r2SCAN meta-GGA gives brittle cleavage along a (111) sheet of Nb solutes occupying Al lattice sites in aluminum (No. 225) (Nb coverage 3.63 atoms nm⁻² or 1 per 4 primitive 1×1 cells, no net cell charge, cleavage through a 2.30 Å interlayer gap) a decohesion stress at 0.25 Å opening without atomic relaxation of 11.8 GPa, a decohesion stress at 0.45 Å opening without atomic relaxation of 15.2 GPa, a decohesion stress at 0.52 Å opening without atomic relaxation of 15.4 GPa, a decohesion stress at 0.65 Å opening without atomic relaxation of 14.9 GPa, a decohesion stress at 0.9 Å opening without atomic relaxation of 12.4 GPa and a decohesion stress at 1.4 Å opening without atomic relaxation of 7.52 GPa.
r2SCAN meta-GGA gives decohesion between adjacent (111) planes in cadmium telluride (No. 216) (cleaved between atomic layers 2.84 Å apart, one surface Cd-terminated and the other Te-terminated) a decohesion stress at 0.15 Å opening without atomic relaxation of 4.24 GPa, a decohesion stress at 0.3 Å opening without atomic relaxation of 6.54 GPa, a decohesion stress at 0.45 Å opening without atomic relaxation of 7.64 GPa, a decohesion stress at 0.6 Å opening without atomic relaxation of 8.01 GPa, a decohesion stress at 0.64 Å opening without atomic relaxation of 8.02 GPa and a decohesion stress at 0.8 Å opening without atomic relaxation of 7.84 GPa.
r2SCAN meta-GGA predicts that decohesion between adjacent (110) planes in nickel disilicide (No. 225) (CaF2 prototype, layer spacing at the cut 1.90 Å, each side ending in a mixed Ni/Si plane) has a decohesion stress at 0.15 Å opening without atomic relaxation of 15.1 GPa, a decohesion stress at 0.3 Å opening without atomic relaxation of 22.3 GPa, a decohesion stress at 0.45 Å opening without atomic relaxation of 23.9 GPa, a decohesion stress at 0.6 Å opening without atomic relaxation of 22.5 GPa, a decohesion stress at 0.8 Å opening without atomic relaxation of 17.9 GPa and a decohesion stress at 1.05 Å opening without atomic relaxation of 12.6 GPa.
r2SCAN meta-GGA gives cleavage on the (01-12) plane of AlN (P63mc) (wurtzite structure, a corrugated cut whose sides interlock by 0.61 Å, with N outermost on both sides) (remark: this cut was chosen for its relaxed work, and a flat one may break fewer bonds) a decohesion stress at 0.15 Å opening without atomic relaxation of 29.5 GPa, a decohesion stress at 0.3 Å opening without atomic relaxation of 47.6 GPa, a decohesion stress at 0.45 Å opening without atomic relaxation of 57.3 GPa, a decohesion stress at 0.6 Å opening without atomic relaxation of 61.0 GPa, a decohesion stress at 0.66 Å opening without atomic relaxation of 61.3 GPa and a decohesion stress at 0.8 Å opening without atomic relaxation of 59.9 GPa.
r2SCAN meta-GGA predicts that cleavage on the (110) plane of MgF2 (P42/mnm) (rutile-type structure, cut between atomic planes 0.69 Å apart, with F outermost on both sides) has a decohesion stress at 1.05 Å opening without atomic relaxation of 8.94 GPa, a decohesion stress at 1.4 Å opening without atomic relaxation of 5.86 GPa, a decohesion stress at 1.9 Å opening without atomic relaxation of 3.20 GPa, a decohesion stress at 2.6 Å opening without atomic relaxation of 1.37 GPa and a decohesion stress at 3.6 Å opening without atomic relaxation of 0.44 GPa.
r2SCAN meta-GGA predicts that brittle cleavage on a (111) plane containing an interstitial hydrogen layer in copper (No. 225) (18.09 H atoms/nm² (1 per primitive in-plane cell), charge-neutral supercell, cleaved between atomic layers 2.06 Å apart) has a decohesion stress at 0.25 Å opening without atomic relaxation of 13.0 GPa, a decohesion stress at 0.45 Å opening without atomic relaxation of 16.0 GPa, a decohesion stress at 0.51 Å opening without atomic relaxation of 16.1 GPa, a decohesion stress at 0.65 Å opening without atomic relaxation of 15.5 GPa, a decohesion stress at 0.9 Å opening without atomic relaxation of 12.8 GPa and a decohesion stress at 1.4 Å opening without atomic relaxation of 6.68 GPa.
r2SCAN meta-GGA gives decohesion between adjacent (111) planes in barium fluoride (No. 225) (fluorite structure, cleaved between atomic layers 1.79 Å apart, both surfaces F-terminated) a decohesion stress at 1.4 Å opening without atomic relaxation of 2.10 GPa, a decohesion stress at 1.9 Å opening without atomic relaxation of 0.94 GPa, a decohesion stress at 2.6 Å opening without atomic relaxation of 0.29 GPa and a decohesion stress at 3.6 Å opening without atomic relaxation of 0.15 GPa.
DFT (PBEsol) gives brittle cleavage along a (0001) sheet of Cu solutes occupying Co lattice sites in cobalt (No. 194) (Cu coverage 4.78 atoms nm⁻² or 1 per 4 primitive 1×1 cells, no net cell charge, cleavage through a 1.98 Å interlayer gap) a decohesion stress at 2.2 Å opening without atomic relaxation of 5.49 GPa.
r2SCAN meta-GGA gives brittle cleavage along a (100) sheet of As solutes occupying Si lattice sites in silicon (No. 227) (As coverage 1.69 atoms nm⁻² or 1 per 4 primitive 1×1 cells, no net cell charge, cleavage through a 1.36 Å interlayer gap) a decohesion stress at 0.25 Å opening without atomic relaxation of 19.0 GPa, a decohesion stress at 0.45 Å opening without atomic relaxation of 28.7 GPa, a decohesion stress at 0.65 Å opening without atomic relaxation of 31.4 GPa, a decohesion stress at 0.9 Å opening without atomic relaxation of 26.5 GPa, a decohesion stress at 1.4 Å opening without atomic relaxation of 15.0 GPa and a decohesion stress at 2.2 Å opening without atomic relaxation of 5.03 GPa.
r2SCAN meta-GGA predicts that cleavage through a sheet of Li on Rh sites in the (111) plane of Rh (Fm-3m) (4.0 Li per nm² or 1 per 4 primitive cells of the plane, neutral cell, cut between atomic planes 2.19 Å apart) has a decohesion stress at 0.25 Å opening without atomic relaxation of 26.5 GPa, a decohesion stress at 0.45 Å opening without atomic relaxation of 31.7 GPa, a decohesion stress at 0.49 Å opening without atomic relaxation of 31.9 GPa, a decohesion stress at 0.65 Å opening without atomic relaxation of 30.5 GPa, a decohesion stress at 0.9 Å opening without atomic relaxation of 25.6 GPa and a decohesion stress at 1.4 Å opening without atomic relaxation of 14.9 GPa.
r2SCAN meta-GGA gives brittle cleavage on a (0001) plane containing an interstitial fluorine layer in ruthenium (No. 194) (F coverage 3.95 atoms nm⁻² or 1 per 4 primitive 1×1 cells, no net cell charge, cleavage through a 2.13 Å interlayer gap) a decohesion stress at 0.25 Å opening without atomic relaxation of 23.3 GPa, a decohesion stress at 0.45 Å opening without atomic relaxation of 26.4 GPa, a decohesion stress at 0.65 Å opening without atomic relaxation of 23.5 GPa, a decohesion stress at 0.9 Å opening without atomic relaxation of 19.6 GPa, a decohesion stress at 1.4 Å opening without atomic relaxation of 11.7 GPa and a decohesion stress at 2.2 Å opening without atomic relaxation of 4.08 GPa.
r2SCAN meta-GGA gives brittle cleavage along a (110) sheet of S solutes occupying Mo lattice sites in molybdenum (No. 229) (S coverage 3.56 atoms nm⁻² or 1 per 4 primitive 1×1 cells, no net cell charge, cleavage through a 2.23 Å interlayer gap) a decohesion stress at 0.25 Å opening without atomic relaxation of 22.3 GPa, a decohesion stress at 0.45 Å opening without atomic relaxation of 29.3 GPa, a decohesion stress at 0.6 Å opening without atomic relaxation of 30.6 GPa, a decohesion stress at 0.65 Å opening without atomic relaxation of 30.5 GPa, a decohesion stress at 0.9 Å opening without atomic relaxation of 27.7 GPa and a decohesion stress at 1.4 Å opening without atomic relaxation of 18.4 GPa.
r2SCAN meta-GGA predicts that cleavage through a sheet of interstitial H in the (111) plane of C (Fd-3m) (18.24 H per nm² or 1 per primitive cell of the plane, neutral cell, cut between atomic planes 1.54 Å apart) (remark: the electronic state may change as the cut opens; the guests by themselves already part the crystal) has a decohesion stress at 0.25 Å opening without atomic relaxation of 0.75 GPa, a decohesion stress at 0.45 Å opening without atomic relaxation of 0.90 GPa, a decohesion stress at 0.65 Å opening without atomic relaxation of 0.95 GPa, a decohesion stress at 0.9 Å opening without atomic relaxation of 0.83 GPa, a decohesion stress at 1.4 Å opening without atomic relaxation of 0.63 GPa and a decohesion stress at 2.2 Å opening without atomic relaxation of 0.38 GPa.
r2SCAN meta-GGA gives decohesion between adjacent (110) planes in calcium fluoride (No. 225) (CaF2 prototype, layer spacing at the cut 1.92 Å, each side ending in a mixed Ca/F plane) a decohesion stress at 0.15 Å opening without atomic relaxation of 7.46 GPa, a decohesion stress at 0.3 Å opening without atomic relaxation of 11.0 GPa, a decohesion stress at 0.45 Å opening without atomic relaxation of 12.2 GPa, a decohesion stress at 0.49 Å opening without atomic relaxation of 12.3 GPa, a decohesion stress at 0.6 Å opening without atomic relaxation of 12.0 GPa and a decohesion stress at 0.8 Å opening without atomic relaxation of 10.8 GPa.
r2SCAN meta-GGA gives decohesion between adjacent (100) planes in tantalum carbide (No. 225) (cleavage across an interplanar gap of 2.23 Å, exposing Ta and C atoms on each side) a decohesion stress at 0.15 Å opening without atomic relaxation of 25.5 GPa, a decohesion stress at 0.3 Å opening without atomic relaxation of 35.8 GPa, a decohesion stress at 0.39 Å opening without atomic relaxation of 37.0 GPa, a decohesion stress at 0.45 Å opening without atomic relaxation of 36.6 GPa, a decohesion stress at 0.6 Å opening without atomic relaxation of 33.5 GPa and a decohesion stress at 0.8 Å opening without atomic relaxation of 26.8 GPa.
r2SCAN meta-GGA gives cleavage on the (001) plane of In (I4/mmm) (body-centred tetragonal structure, cut between atomic planes 2.52 Å apart) (remark: in r2SCAN the structure is unstable, or nearly so, even before it's strained) a decohesion stress at 0.15 Å opening without atomic relaxation of 1.96 GPa, a decohesion stress at 0.3 Å opening without atomic relaxation of 3.07 GPa, a decohesion stress at 0.45 Å opening without atomic relaxation of 3.52 GPa, a decohesion stress at 0.6 Å opening without atomic relaxation of 3.69 GPa, a decohesion stress at 0.65 Å opening without atomic relaxation of 3.66 GPa and a decohesion stress at 0.8 Å opening without atomic relaxation of 3.64 GPa.